First-principles data

We ran DFT-LDA on ScSbTe3 (C2/m) (remark: doubtful: the gap is so narrow that the bands may be crossed or inverted) and found that its calculated minimum direct energy gap is 0.381 eV. When CoCuAl3 (P3m1) (-2% equibiaxial strain in (11-20)) is calculated with EAM (force field), the ΔE vs. the undeformed cell is 3.429 meV/atom and the average in-plane stress (tensile positive) is -1.812 GPa. When RbBr (Pm-3m) (-2% biaxial strain in the (001) plane) is calculated with optB88-vdW, the calculated bandgap energy is 4.24 eV. Experiment gives unstrained RbBr (rock salt, Fm-3m) a band gap of 7.2 eV (mostly low-temperature values). We ran rSCAN on Sn2CSi5 (Cmm2) (remark: doubtful: it includes the strain energy of another functional's geometry) and found that its E_f is 0.36 eV per atom. When ordered CdSn0.5Ge0.5As2 (P1) is calculated with DFT (PBEsol), the atomic volume is 26.8 A^3/atom. When Li2ZrMoO6 (R3) is calculated with DFT (PBE), the ρ is 4.466 g/cm^3, the nearest-neighbor distance averaged over all atoms is 1.948 Å, the cell parameter a is 5.222 Å, the c lattice constant is 14.03 Å and the average of the 6 shortest interatomic distances from the Zr site is 2.126 Å. We ran PET-MAD-S 1.6 (machine-learned potential) on ordered In0.5Ga0.5P0.5Sb0.5 (Pmm2) (+1.6% equibiaxial strain in (010)) (remark: without LO-TO splitting) and found that its highest Γ-point phonon frequency is 294 1/cm. When CdHfBi2 (R-3m) is calculated with PET-OMat-S (machine-learned potential), the elastic stiffness coefficient c11 is 62.15 GPa, the elastic stiffness coefficient c12 is 53.65 GPa, the elastic stiffness coefficient c13 is 12.18 GPa, the elastic stiffness coefficient c33 is 35.97 GPa and the elastic stiffness coefficient c44 is 1.20 GPa. When Al4P3N (Amm2) is calculated with MACE-MPA-0 (machine-learned potential), the E_f is -0.67 eV per atom. We ran vdW-DF-cx on HfZr3WC5 (R3m) (-1.5% axial strain in the [11-20] direction) and found that its N(E) within ~0.2 eV of EF is 0.231 states/eV per atom. We ran DFT-LDA on Ta7WCN5 (Amm2) and found that its N(E) within ~0.4 eV of EF is 0.373 states/eV per atom. When CsK2 (P63/mmc) is calculated with PW91, the E_f is -0.04 eV per atom. We ran DFT (PBEsol) on a two-dimensional crystal of ordered WTe0.5Se1.5 (remark: doubtful) and found that its electron affinity is 3.74 eV. We ran DFT (PBEsol) on rhombohedral double perovskite Ba2BiTaO6 (+1% equibiaxial strain in (0001)) and found that its me* is 0.49 m₀. We ran DFT (PBEsol) on In2GaAs3 (I-4m2) (+1.5% biaxial strain in the (001) plane) and found that its calculated bandgap energy is 0.00 eV. We ran PBEsol+D3 on GaAl2N3 (P3m1) ([11-20], [1-100] shear strain component = +4.5%) (remark: doubtful) and found that its orientationally averaged effective hole mass (harmonic average) is 0.572 m₀.